trigonal ZrIn<sub>2</sub>F<sub>6</sub> [P-3m1, no. 164], ε<sub>biax</sub> = -3.6% in the (0001) plane, all other strains zero / optB88-vdW / strain energy E<sub>s</sub>: 11.83 meV per atom / average of the two in-plane principal stresses (tension taken as positive): -3.350 GPa
orthorhombic SnPdAg [Amm2, no. 38], lattice parameters set to AgInSn values / HSE06 hybrid DFT / density of states N(E) averaged over approximately E<sub>F</sub> ± 0.2 eV: 0.351 states/eV per atom / average band velocity magnitude at E<sub>F</sub>: 8.372 10⁵ m/s
orthorhombic MgCa<sub>2</sub>O<sub>3</sub> [Immm, no. 71], pressure: 3 GPa / r2SCAN meta-GGA / atomic volume: 12 Å³ per atom
cubic GaNiTa [F-43m, no. 216], (001) plane strained biaxially by -1% / B1WC / calculated minimum direct band gap: 0.641 eV / strain energy E<sub>s</sub>: 3.679 meV per atom / average of the two in-plane principal stresses (tension taken as positive): -3.598 GPa
trigonal Mg<sub>2</sub>BaN<sub>2</sub> [P-3m1, no. 164], pressure: 9 GPa / PET-OMat-S+D3(BJ) (machine-learned potential) / average lattice thermal conductivity at 300 K: 8.905 W m-1 K-1 / in-plane (⊥ c) lattice thermal conductivity at 300 K: 10.34 W m-1 K-1 / lattice thermal conductivity κ<sub>L</sub> along c at 300 K: 6.029 W m-1 K-1 / isotropic average of the lattice thermal conductivity tensor at 300 K in the absence of isotopic disorder: 9.086 W m-1 K-1
cubic Co<sub>8</sub>N [Fm-3m, no. 225], [001]–[110] shear strain: +3% / HSE06 hybrid DFT (remark: doubtful: the cells may be in different spin or electronic states, so their differences needn't come from the stated change) / net spin moment: 1.7 μB per atom
orthorhombic ZnSbI [Cmcm, no. 63] / r²SCAN+D3(BJ) / atomic volume: 34 Å³ per atom
tetragonal AgK<sub>2</sub>LiO<sub>2</sub> [I4/mmm, no. 139] / DFT (PBEsol) / lowest zone-center optical phonon frequency (negative if imaginary): 111.2 cm⁻¹ / average lattice thermal conductivity at 300 K: 5.190 W m-1 K-1 / in-plane (⊥ c) lattice thermal conductivity at 300 K: 2.536 W m-1 K-1 / lattice thermal conductivity κ<sub>L</sub> along c at 300 K: 10.50 W m-1 K-1 / isotropic average of the lattice thermal conductivity tensor at 300 K in the absence of isotopic disorder: 5.244 W m-1 K-1 / mean high-frequency relative permittivity: 3.513
rhombohedral ZnHOF [R3m, no. 160], input structure in space group R3m / r2SCAN meta-GGA / E<sub>form</sub>: -1.8 eV/atom
tetragonal Ga<sub>2</sub>Zr<sub>3</sub>Sc [P-4m2, no. 115] / AM05 / E<sub>form</sub>: -0.4 eV/atom
rhombohedral Mo<sub>3</sub>CrTi<sub>2</sub> [R-3m, no. 166] / r2SCAN meta-GGA / crystal density: 7.585 g/cm³ / nearest-neighbor distance averaged over all atoms: 2.671 Å / lattice parameter a: 5.197 Å / c: 12.23 Å / mean Cr–neighbor distance (6 nearest neighbors): 2.531 Å / mean Mo–neighbor distance (6 nearest neighbors): 2.576 Å
cubic AlTe [Fm-3m, no. 225], uniaxially strained by -0.75% along [001] / SCAN / atomic volume: 24 Å³ per atom
Cd3HgSSeTe2 [Cm] / PET-OMAD-S (machine-learned potential) / transverse acoustic velocity v<sub>T</sub> in polycrystalline form: 1.441 km/s / elastic Debye temperature θ<sub>D</sub>: 155.3 K
Ca2LaInN [P4/mmm] / r²SCAN+SOC / E<sub>form</sub>: -0.9 eV/atom
hexagonal CoIrNb [P6<sub>3</sub>/mmc, no. 194], pressure: 8 GPa / r2SCAN meta-GGA (remark: without LO-TO splitting) / ω<sub>max</sub>(Γ): 263 cm⁻¹
MgAuZn2 [I4/mmm], on the lattice of MgPdZn2 / PET-MAD-S 1.6 (machine-learned potential) (remark: without LO-TO splitting) / ω<sub>max</sub>(Γ): 293 cm⁻¹
rhombohedral SnMgO<sub>3</sub> [R-3c, no. 167] / r2SCAN meta-GGA / atomic volume: 11 Å³ per atom
Pb2CuAuO4 [P4/mmm] / DFT (PBEsol) / E<sub>form</sub>: -0.6 eV/atom
trigonal Sn<sub>3</sub>Pb<sub>3</sub>S<sub>4</sub>Se<sub>2</sub> [P3m1, no. 156], uniaxially strained by +2% along [0001] / HSE06 hybrid DFT / calculated minimum direct band gap: 0.556 eV
rhombohedral AlIn<sub>3</sub>P<sub>3</sub>As [R3m, no. 160] / r2SCAN meta-GGA / E<sub>form</sub>: -0.4 eV/atom
cubic VZn<sub>2</sub>O<sub>4</sub> [Fd-3m, no. 227] / DFT-LDA / net spin moment: 0.1 μB per atom
trigonal Nb<sub>2</sub>LiNaS<sub>4</sub> [P-3m1, no. 164] / LDA (VWN) / electron effective mass m*: 0.56 mₑ
monoclinic ZnCd<sub>3</sub>Se<sub>3</sub>Te [Cm, no. 8], uniaxially strained by +1.5% along [100] / DD-RSH-CAM / calculated minimum direct band gap: 1.665 eV
La2NiPd3As4 [C222] / MS-PBEl (remark: doubtful: it includes the strain energy of another functional's geometry) / E<sub>form</sub>: -0.9 eV/atom